- La1 Si4 Sr1 in I-4m2: HSE06 DOS near EF (about ±0.4 eV) 0.257 states/eV per atom
- Ag1 Cu2 Mg3 in P4/mmm: PBEsol DOS near EF (about ±0.4 eV) 0.300 states/eV per atom
- Mn1 Ni14 V1 in P4/mmm: r2SCAN (remark: doubtful) DOS near EF (about ±0.4 eV) 1.023 states/eV per atom, electron spin polarization in an energy window around EF -55.45 %, largest local spin magnetic moment μ_spin 3.538 Bohr magnetons
- Cu1 Se1 Te1 Ti6 in P-6: PBEsol DOS near EF (about ±0.4 eV) 0.845 states/eV per atom, energy relative to the composition-weighted average of Ti6CuTe2 and Ti6CuSe2 in their P-62m forms 5.161 meV per atom
- AuCu2Zn in Pmm2, Ga substituting for Zn, 1 in 8: PBEsol DOS near EF (about ±0.4 eV) 0.292 states/eV per atom
- half-Heusler ZrNiBi: BEEF-vdW DOS near EF (about ±0.4 eV) 0.734 states/eV per atom
- Ni2Cu2In3 in Fmm2: r2SCAN+rVV10 DOS near EF (about ±0.4 eV) 0.383 states/eV per atom
- La2Rh4AgSn3 in C222, Pb substituting for Sn (8-fold site), 1 in 9: rev-vdW-DF2 DOS near EF (about ±0.4 eV) 0.582 states/eV per atom
- gadolinium tritelluride (GdTe3), bromine at the tellurium position (Br_{Te}) (6-fold site) in a sheet, 1 out of 24: r2SCAN DOS near EF (about ±0.4 eV) 0.254 states/eV per atom, total magnetic moment per cell 55.74 Bohr magnetons, largest local spin magnetic moment μ_spin 7.081 Bohr magnetons
- Ge1 Ni1 Pd3 Si3 in Pm: PBEsol DOS near EF (about ±0.4 eV) 0.289 states/eV per atom, energy relative to the composition-weighted average of Pd3NiGe4 and Pd3NiSi4 in their Pm forms 2.442 meV per atom
- Ba1 Ca1 La2 Rh1 in P4/mmm: PBEsol DOS near EF (about ±0.4 eV) 1.138 states/eV per atom
- C1 Si4 in C2/m: PBEsol DOS near EF (about ±0.4 eV) 0.189 states/eV per atom
- Ba1 Se2 Te1 in P4mm, rubidium at the barium position (Rb_{Ba}), 1 out of 8: rMS-RPBEl DOS near EF (about ±0.4 eV) 0.264 states/eV per atom
- TiRh3 in Pm-3m: MS2 DOS near EF (about ±0.4 eV) 0.788 states/eV per atom
- S1 Se7 Ta1 W3 in Cm, neutral tungsten monovacancy (V_{W}) (next to 2 S and 4 Se), simulation box of 24 atoms: HSE12s (remark: doubtful: the average over energy may be far from the value at the Fermi level itself, and can even change the other way) DOS near EF (about ±0.4 eV) 0.246 states/eV per atom
- HfTi2Te5Se in Cc: HSE06+D3(BJ) DOS near EF (about ±0.4 eV) 0.266 states/eV per atom
- ScRh3B2 in P6/mmm, neutral Sc vacancy, 36-atom cell: PBEsol DOS near EF (about ±0.4 eV) 0.408 states/eV per atom
- ordered Ba0.5Ca0.5Mg0.5Zn0.5 in F-43m, neutral barium on the calcium site (Ba_{Ca}), simulation box of 32 atoms: PBEsol+D3(BJ) DOS near EF (about ±0.4 eV) 0.858 states/eV per atom
- Bi1 Ca2 In1 N1 in P4/mmm: LDA DOS near EF (about ±0.4 eV) 0.214 states/eV per atom
- L12 NbIr3, vanadium at the iridium position, 1 out of 24: r2SCAN DOS near EF (about ±0.4 eV) 0.449 states/eV per atom
- tantalum disulfide (TaS2), bromine at the sulfur position (Br_{S}) in a sheet, 1 out of 24: PBEsol DOS near EF (about ±0.4 eV) 0.369 states/eV per atom
- Hf3 S2 Te4 in P3m1: r2SCAN+SOC (remark: doubtful) DOS near EF (about ±0.4 eV) 0.182 states/eV per atom
- N2 O3 Zr8 in C2/m, hafnium at the zirconium position (Hf_{Zr}) (next to 1 N and 3 O), 1 out of 16: PBEsol DOS near EF (about ±0.4 eV) 0.461 states/eV per atom
- SrCuTeO6 in P312, neutral Li interstitial, 27-atom cell: MVS DOS near EF (about ±0.4 eV) 0.204 states/eV per atom, electron spin polarization in an energy window around EF 86.56 %, total magnetic moment per cell 4.002 Bohr magnetons, largest local spin magnetic moment μ_spin 0.594 Bohr magnetons
- Cu7GaAl4 in P-1, neutral Cu-on-Al antisite (next to 4 Al and 8 Cu), 24-atom cell: r2SCAN+D3(BJ)-ATM DOS near EF (about ±0.4 eV) 0.221 states/eV per atom
- tantalum carbosulfide (Ta2CS2), neutral carbon monovacancy (V_{C}) in a sheet, simulation box of 35 atoms: r2SCAN+SOC DOS near EF (about ±0.4 eV) 0.310 states/eV per atom
- VIr3 in Pm-3m, Au substituting for Ir, 1 in 24: HSE06 DOS near EF (about ±0.4 eV) 0.417 states/eV per atom
- IrAl3 in P63/mmc, As substituting for Ir, 25% As: PBEsol DOS near EF (about ±0.4 eV) 0.249 states/eV per atom
- Al1 C1 Ta1 Ti1 in P-6m2: r2SCAN DOS near EF (about ±0.4 eV) 0.321 states/eV per atom
- ordered Hf0.5Zr0.5RhCuZn in C222: r2SCAN DOS near EF (about ±0.4 eV) 0.507 states/eV per atom, energy relative to the composition-weighted average of HfRhCuZn and ZrRhCuZn in their I-4m2 forms 0.402 meV per atom
- Nb2 S8 Ta1 W1 in Pmm2: r2SCAN+rVV10 DOS near EF (about ±0.4 eV) 0.502 states/eV per atom
- Fe2 Ni5 Pt4 in C2/m: r2SCAN DOS near EF (about ±0.4 eV) 0.787 states/eV per atom, electron spin polarization in an energy window around EF -55.46 %, largest local spin magnetic moment μ_spin 3.310 Bohr magnetons